Computed values

The P–P complex ($\mathrm{P_{Si}}$–$\mathrm{P_{Si}}$) in alpha-quartz silica in P3$_2$21 (charge +1, spin 1/2, about C1 symmetry, nucleus: O with 1 P at 1.60 Å and 1 Si at 1.64 Å, 1.6 Å from the atom with the most spin) was studied in r2SCAN on HSE06 geometries (remark: this charge is never the stable one), where its C$_Q$(¹⁷O) equals -6.17 MHz and its Voronoi spin population of the atom equals 0.150 electrons.

Within PBEsol on HSE06 geometries, Sn on Ga's site next to a vacancy of Zn in InGaZnO4 in P2/m (Ga and Zn ordered in rows, charge 0, spin 1/2, about C1 symmetry, nucleus: O with 1 Zn at 2.01 Å and 3 In at 2.14 to 2.18 Å, 2.72 Å from the atom with the most spin) (remark: this charge is never the stable one; the sign means little, as η is near 1) is found to have a C$_Q$(¹⁷O) of 0.72 MHz.

Within r2SCAN on HSE06 geometries, the N–H complex ($\mathrm{N_{O}}$–$\mathrm{H_{i}}$) in alpha-alumina in R-3c (charge -1, spin 1/2, about C1 symmetry, nucleus: O with 4 Al at 1.83 to 2.00 Å and 1 H at 2.02 Å, 2.02 Å from the atom with the most spin) (remark: this charge is never the stable one) is found to have a C$_Q$(¹⁷O) of 1.84 MHz and a Voronoi spin population of the atom of 0.056 electrons.

Interstitial C in monoclinic HfO2 in P21/c (charge -1, spin 1/2, about C1 symmetry, nucleus: O with 4 Hf at 2.12 to 2.32 Å, 2.64 Å from the atom with the most spin) was studied in PBEsol on HSE06 geometries (remark: this charge is never the stable one; the sign means little, as η is near 1), where its C$_Q$(¹⁷O) equals 0.42 MHz.